Calculated properties

Task: estimate the transition-state theory on optB88-vdW//r2SCAN+rVV10 (no better than guessing on published processes) result for the initial uptake of dicobalt hexacarbonyl tert-butylacetylene with no inhibitor on bare Ru(0001) vs. a-SiO2 (4.1 OH/nm²) (precursor at 10 Pa) (remark: r2SCAN+rVV10 missed its lab check on sticking probabilities; first steps on ideal surfaces, not a film's selectivity; one patch of a glass that a learned potential made; the slab has a lower form; this approach missed its lab check on selectivity; uptake on Ru(0001) may be too high; uptake on SiO2 is rough).
Answer: log10 of the uptake rate on Ru(0001) over that on SiO2 (150 °C) 8.5, log10 of the uptake rate on Ru(0001) over that on SiO2 (250 °C) 7.7 and log10 of the uptake rate on Ru(0001) over that on SiO2 (350 °C) 7.2